When the gas-phase silylation W((CH3)3CN)2(N(CH3)2)2 + SiH4 → W((CH3)3CN)2(N(CH3)2)(SiH3) + HN(CH3)2 is calculated with transition-state theory with Eckart tunneling on ωB97M-V//ωB97X-D3(BJ) (remark: not checked against measurements), the log₁₀[k∞(100 °C)/(cm³ molec⁻¹ s⁻¹)] is -33.2, the log₁₀[k∞(200 °C)/(cm³ molec⁻¹ s⁻¹)] is -29.0, the log₁₀[k∞(300 °C)/(cm³ molec⁻¹ s⁻¹)] is -26.2 and the log₁₀[k∞(400 °C)/(cm³ molec⁻¹ s⁻¹)] is -24.2.
We ran DD-PBE0 on HSE06 geometries on Al on Zr's site next to a vacancy of O in HfZrO4 in Pc (polar orthorhombic phase, Hf and Zr in alternate (001) planes, charge 0, spin 1/2, on the O site with 2 Hf and 2 Zr at a mean 2.19 Å, about C1 symmetry, nucleus: Hf with 6 O at 2.03 to 2.25 Å, 3.44 Å from the atom with the most spin) (remark: hardly checked against measurements for such a metal; the isotropic part lacks core polarization) and found that its Hf-177 isotropic HFCC is 13.6 MHz and its ¹⁷⁷Hf anisotropic hyperfine parameter b (A∥ = a + 2b) is 6.19 MHz.
When an O atom (bonded to 2 Ga and 1 Zn; 3.18 Å from the defect) at an O vacancy (charge 0; the missing O was bonded to 1 Ga and 2 Zn; nearest metals Ga at 1.4 Å, Zn at 1.5 Å, Zn at 1.8 Å, Ga at 3.3 Å and Ga at 3.4 Å) in amorphous Ga-Zn oxide (Ga:Zn = 1:1) is calculated with DFT-r2SCAN (remark: not checked against measurements; a learned potential made the glass; with the core hole its sign may differ), the initial-state O 1s core-level binding energy shift relative to the O average in the defect-free film is 0.21 eV and the O 1s binding energy shift in the initial-state approximation, relative to the same atom without the defect is 0.10 eV.
We ran DD-PBE0 on interstitial H in amorphous In-Mg oxide (In:Mg = 5:1) (145-atom sample no. 3, Fermi level at the conduction band minimum, against ½H2) (remark: a learned potential made the glass; not checked against measurements; includes a lasting rearrangement of the glass) and found that its formation energy of a hydroxyl with two nearby trapped electrons at the most stable site in charge state -1 is 0.35 eV.
When the band of the rock of CH3 bonded to N (the 3rd highest in wavenumber of 3 such; one mode per cell) at the reacting site before the step NMe2* + H* → HNMe2 (earlier: HNMe2 dissociates at a bond to H) on clean Rh(111) (lateral cell size 1.0 nm²) is calculated with rev-vdW-DF2 (remark: such values missed their lab check in r2SCAN+rVV10), the harmonic vibrational frequency is 1034 1/cm.
When interstitial argon in tetragonal magnesium fluoride is calculated with DD-RSH-CAM (remark: this charge state isn't settled), the nearest-neighbor Ar-F distance (charge state 0) is 2.37 Å.
When V (vanadium) in Im-3m (under [100] uniaxial tensile stress) is calculated with RPBE, the true stress at 1% tensile strain is 1.55 GPa, the true stress at 2.5% tensile strain is 3.78 GPa and the true stress at 5% tensile strain is 7.20 GPa.
We ran harmonic transition-state theory on RPBE//rev-vdW-DF2 on the reaction Pt(CH3)3(Cp)* → Pt(cyclo[CCHCHCHCH])(CH3)3* + H* on Si-terminated PtSi(011) (axes b < a < c) precovered with 17.7 Pt per nm² (simulation cell of 1.58 nm² in the surface plane) (remark: the surface itself rearranges; may be too fast, as any rise to the separated fragments isn't counted) and found that its log10 of the probability of reaction per surface impingement from the gas at 300 °C is -13.0.
We ran harmonic transition-state theory on r²SCAN+rVV10//rev-vdW-DF2 on CH3CH2I* → CH2CH2I* + H* on Ru(0001) at a MeCp precoverage of 1.9 nm⁻² (simulation cell of 1.59 nm² in the surface plane) (remark: the same calculation in rev-vdW-DF2 missed its lab check on clean surfaces' barriers; the saddle is mainly another motion than the bond's breaking; further bonds break past the saddle) and found that its log10 k_fwd (s⁻¹) at 200 °C is 12.8, its log10 k_fwd (s⁻¹) at 300 °C is 12.8 and its log10 k_fwd (s⁻¹) at 400 °C is 12.8.
We ran r²SCAN molecular dynamics on the recoil ejection of O from the surface of rearranged form of fluorinated β-Ga2O3(010), with terminal F and bridging F (individual trajectory of oxygen recoiling perpendicularly outward from 1.75 Å below the slab's highest atom, initial kinetic energy 9.664 eV, 3 O–Ga bonds to the surface, 0 K, 1.37 nm² cell) and found that its magnetization integrated over the atomic spheres of the O at 5.08 fs is 0.00 μ_B, its magnetization integrated over the atomic spheres of the O at 10.68 fs is 0.00 μ_B, its magnetization integrated over the atomic spheres of the O at 16.34 fs is 0.00 μ_B, its magnetization integrated over the atomic spheres of the O at 25.75 fs is 1.17 μ_B, its magnetization integrated over the atomic spheres of the O at 38.05 fs is 1.34 μ_B and its magnetization integrated over the atomic spheres of the O at 53.85 fs is 1.47 μ_B.
We ran CCSD(T)//ωB97X-D3(BJ) on the fragmentation of an isolated HfCl3(OAc) molecule into HfCl3⁻ and OAc upon electron attachment (remark: not checked against measurements) and found that its Eth (thermochemical, 0 K) is 4.34 eV.
We ran DD-PBE0 + transition-state theory with r²SCAN prefactors on H_i defect in amorphous In-Ga-Zn oxide, cation ratio In:Ga:Zn = 2:3:1 (structure 8, 174 atoms per cell) (remark: a learned potential made the glass; the activation energy is too high, to judge by measurements) and found that its log₁₀ D_eff (cm² s⁻¹) at 100 °C, accounting for trapping in charge state -1, with the Fermi level at the conduction-band minimum is -19.0.
When the surface reaction RuCl4* → RuCl3* + Cl* on CsCl-type RuSi (110), Ru/Si-terminated, carrying 6.2 Cl per nm² beforehand (simulation cell of 0.97 nm² in the surface plane) is calculated with RPBE//rev-vdW-DF2 (remark: the surface itself rearranges; the layer rearranges into a higher form than its reference, and a lower one may exist; an adsorbed state may be short-lived; the saddle has no imaginary mode on a rigid slab; the search may have missed a lower arrangement of the layer; the reactant is unbound in this method, so this means little; the top lies below the separated reactants or products), the energy barrier for the surface reaction from the adsorbed initial state is -0.17 eV.
We ran harmonic transition-state theory on r²SCAN+rVV10//rev-vdW-DF2 on the reaction NiO(tmeda)* → Ni(tmeda)* + O* on Ni(111) (tmeda: tetramethylethylenediamine) (remark: the same calculation in rev-vdW-DF2 missed its lab check on barriers; the saddle has no imaginary mode on a rigid slab) and found that its log10 k_fwd (s⁻¹) at 200 °C is 12.7, its log10 k_fwd (s⁻¹) at 300 °C is 12.9, its log10 k_fwd (s⁻¹) at 400 °C is 13.1 and its log10 kb (s⁻¹ per site, unit coverages) at 300 °C is 13.1.
When substitutional beryllium on the germanium site in alpha-germanium selenide in Pnma (under the most favourable growth conditions for the dopant, Δμ_Be = -1.44 eV and Δμ_Ge = 0 eV relative to the elemental phases) is calculated with r²SCAN+rVV10 with HSE06 band edges (remark: not checked against measurements), the charge-state 0 formation energy (EF at the VB maximum) is 0.86 eV, the charge-state -1 formation energy (EF at the VB maximum) is 2.68 eV, the charge-state -2 formation energy (EF at the VB maximum) is 3.65 eV and the defect formation energy E^f for a mid-gap Fermi level is 0.86 eV.
We ran DFT-r2SCAN on a single He atom inserted into amorphous WN (in one cell, at the most stable site, with nearby atoms N 2.18, N 2.20, N 2.40, W 2.68, W 2.81, W 2.93, W 3.00, W 3.01, W 3.07, W 3.10, W 3.28, W 3.40 Å away) (remark: a learned potential made the glass) and found that its atoms-in-molecules (AIM) net charge on the He atom is -0.05 e, its approximate partial atomic volume of helium is 2.4 Å^3 and its maximum host-atom displacement (N atom) is 0.13 Å.